Simulation summary

Task: estimate the HSE06-D3(BJ)//r2SCAN+rVV10 with a CCSD(T) cluster correction result for the etch step (*C)3Si• + Cl2(g) → (*C)3SiCl + Cl(g) (the dangling bond taking Cl from Cl2) on H-covered 4H-SiC(0001) with one adatom bound to each topmost Si (in-plane cell area of 0.98 nm²) (remark: not checked against measurements; its electronic state is in doubt; on the hexagonally stacked one of this polytype's two terraces; without the halogen atom's spin-orbit coupling).
Answer: energy of the adsorbed products relative to the separated reactants -2.64 eV

Q: What does RPBE//rev-vdW-DF2 give for the reaction Pt(CH3)2(Cp)* → Pt(CH3)(Cp)* + CH3* on Pt(111) (remark: this method puts whole depositions too far uphill; an adsorbate's ring lies on the surface, and has nearly left its metal)?
A: The ΔE of reaction with adsorbates at infinite separation is -0.24 eV.

Q: What does rev-vdW-DF2 give for the dissociation of adsorbed Rh(chd) into adsorbed Rh and adsorbed chd on Rh(100) (chd: 1,3-cyclohexadiene) (remark: this method puts whole depositions too far uphill)?
A: The ΔE of reaction with adsorbates at infinite separation is -0.10 eV.

Task: estimate the HSE06-D3(BJ)//r2SCAN+rVV10 result for the reaction In(CH3)2* + H* → InCH3* + CH4(g) (elimination from an adsorbed fragment; the group's CH3 leaves with the other site's H) at two bonded surface atoms (Al-H and N-In(CH3)2) on (10-10)-oriented AlN surface, otherwise free of adsorbates (simulation cell of area 1.23 nm²) (remark: not checked against measurements; other bonds change too; the surface rearranged as it relaxed).
Answer: reaction energy to the separated products -0.35 eV, reaction energy to the adsorbed products, before desorption -0.79 eV and ΔE_des (gaseous product) 0.44 eV

Task: estimate the RPBE//rev-vdW-DF2 result for the elementary step AlH(CH3)Cl* → Al(CH3)Cl* + H* on the Al/Cu-terminated η2-CuAl(001) surface, with cell axes ordered b < c < a (remark: this method puts whole depositions too far uphill).
Answer: ΔE of reaction with adsorbates at infinite separation 0.27 eV

Q: What does r2SCAN+rVV10 give for the etch step *TiF2 + *O + HF(g) + H2O(g) → *TiF2-F + *O-H + H2O(g) (HF splitting its H-F bond over TiF2 and O, with H2O as the proton's relay) on rutile-type TiO2(110) fluorinated to 5.2 terminal F and 5.2 bridging F per square nanometer (initial bonds (Å) of one Ti at the site: O 1.86, O 1.90, O 1.90, O 2.02, F 1.97, F 1.97, cell area (nm²): 1.15) (remark: not checked against measurements; sensitive to the slab's thickness; the product is barely a minimum; the surface is metastable, as it has a lower form)?
A: The reaction energy before product desorption, relative to the separated reactants is -0.26 eV.

Q: What does rev-vdW-DF2//r2SCAN+rVV10 give for the reaction O-InMe2* + OH → O-InMe(OH)* + Me (ligand's substitution by a radical; following O-H* + InMe3 → O-InMe2* + CH4; the grafted In is bonded to one O and one OH of the surface) on α-cristobalite SiO2(101) with a single-silanol density of 4.9 nm⁻² (simulation cell of area 1.63 nm²) (remark: not checked against measurements)?
A: The reaction energy with reactants and products at infinite separation is -1.30 eV, the ΔE_rxn (separated reactants → separated products, best site found) is -1.49 eV, the ΔE (separated reactants → adsorbed products, before desorption) is -1.60 eV and the ΔE_des (gaseous product) is 0.30 eV.

Q: What does rev-vdW-DF2//r2SCAN+rVV10 give for the etch step (*N)2SiF2 + CHF3(g) → (*N)SiF3 + *N(CHF2) (CHF3 breaking the Si-N back bond; once the site has reacted with 1 HF; the site also has a dative bond to *NH2) on β-Si3N4(0001) with 6.0 F and 6.0 NH per nm² (1.50 nm² cell) (remark: not checked against measurements; other bonds change too)?
A: The relative energy of the product at the best site found (separated reactants as zero) is 0.20 eV.

Q: What does optB88-vdW//rev-vdW-DF2 give for Hf(NH2)F3* → Hf(NH)F3* + H* on Hf/N-terminated HfN(100) (remark: this method puts whole depositions too far uphill)?
A: The ΔE of reaction with adsorbates at infinite separation is -0.50 eV.

Q: What does rev-vdW-DF2 give for the reaction AlI2* + NiCl2* → AlClI2* + NiCl* on Al-terminated NiAl(100) (remark: this method puts whole depositions too far uphill; an adsorbate has partly split)?
A: The ΔE of reaction with adsorbates at infinite separation is -0.03 eV.

Task: estimate the rev-vdW-DF2 result for the reaction Ni(iPr-amd)2* → Ni(iPr-amd)* + iPr-amd* on Ni/Si-terminated NiSi(010) (axes b < a < c) (iPr-amd: N,N'-diisopropylacetamidinate) (remark: this method puts whole depositions too far uphill; the surface itself rearranges).
Answer: ΔE of reaction with adsorbates at infinite separation -2.80 eV

Task: estimate the PBE0-D3(BJ) on r2SCAN+rVV10 geometries result for the reaction C-C + HBr → C-Br + H-C of one molecule with one C-C bond in a-C:H with 36 at.% H (modeled as C96H54) (minimum encountered when sampling such bonds) (remark: the same calculation in r2SCAN+rVV10 missed its lab check on reaction energies; the glass is a bond-switching model; the search may have missed a lower form).
Answer: E(product) − E(empty glass) − E(free molecule) -1.05 eV